[phonons at Γ and the response to a field (r2SCAN)] magnesium orthovanadate (No. 64): AMSET input static dielectric constant ε0 = 9.0, effective polar-mode energy Epo = 78 meV
[phonons at Γ and the response to a field (r2SCAN+rVV10)] CsGaS2-mC16 (No. 15): AMSET input static dielectric constant ε0 = 7.2, effective polar-mode energy Epo = 19 meV
[phonons at Γ and the response to a field (r2SCAN+rVV10)] Ag2 Ga2 S1 Te3 (No. 5), temperature: 600, bands: hse06, carriers: holes, doping: 19: AMSET input static dielectric constant ε0 = 11.6, effective polar-mode energy Epo = 22 meV
[phonons at Γ and the response to a field (r2SCAN+rVV10)] F1 Na3 Te1 (No. 221), temperature: 900, bands: hse06, carriers: holes, doping: 19: AMSET input static dielectric constant ε0 = 8.8, effective polar-mode energy Epo = 30 meV